[RPBE//rev-vdW-DF2] the reaction SiH2I2* → SiHI2* + H* on Si-terminated tetragonal MoSi2(112) precovered with 12.1 O per nm², 1.24 nm² cell (remark: the layer has a lower arrangement that the search missed; the surface itself rearranges; may include a further rebuilding of the surface; it binds differently on the clean surface): difference in gas-referenced transition-state energy between the covered and clean surfaces (covered − clean) = 1.18 eV
[rev-vdW-DF2] step CH3OH* + F* → CH3O* + HF* on Mo(110) with a preadsorbed F coverage of 10.7 nm⁻², slab area 1.12 × 10⁻¹⁴ cm² per cell (remark: this method missed its lab check on clean surfaces' barriers; the layer has a lower arrangement that the search missed): difference in gas-referenced transition-state energy between the covered and clean surfaces (covered − clean) = -0.10 eV
[rev-vdW-DF2] H abstraction from BH3* forming BH2* and H* on Rh(111) functionalized with 1.3 acac per nm², 1.57 nm² cell, acac: acetylacetonate (remark: this method missed its lab check on clean surfaces' barriers; the clean surface's cell may differ in width): difference in gas-referenced transition-state energy between the covered and clean surfaces (covered − clean) = 0.01 eV
[r2SCAN+rVV10//rev-vdW-DF2] reaction Ru(PhEt)(chd)* → Ru(PhEt)* + chd* on Ru(0001) precovered with 5.0 O per nm², 1.59 nm² cell, PhEt: ethylbenzene, chd: 1,3-cyclohexadiene (remark: the same calculation in rev-vdW-DF2 missed its lab check on clean surfaces' barriers; the clean surface's value is doubtful; DFT didn't follow the whole path; it binds differently on the clean surface): difference in gas-referenced transition-state energy between the covered and clean surfaces (covered − clean) = 2.36 eV
[optB88-vdW//rev-vdW-DF2] reaction C6H6* → cyclo[CCHCHCHCHCH]* + H* on Si-terminated C54-TiSi2(111) precovered with 18.4 Si per nm², slab area 1.36 × 10⁻¹⁴ cm² per cell (remark: the same calculation in rev-vdW-DF2 missed its lab check on clean surfaces' barriers; the surface itself rearranges; the layer rearranges into a lower form than its reference; the layer is metastable; only an estimate, as no saddle converged; it binds differently on the clean surface): difference in gas-referenced transition-state energy between the covered and clean surfaces (covered − clean) = -0.79 eV
[optB88-vdW//rev-vdW-DF2] the reaction Ir(acac)3* → Ir(CH3C(O)CC(CH3)O)(acac)2* + H* on Ir(111) precovered with 1.9 acac per nm², 1.61 nm² cell, acac: acetylacetonate (remark: the same calculation in rev-vdW-DF2 missed its lab check on clean surfaces' barriers; the barrier may be too high, as the path starts above the reactants' lowest state; it binds differently on the clean surface): difference in gas-referenced transition-state energy between the covered and clean surfaces (covered − clean) = 1.42 eV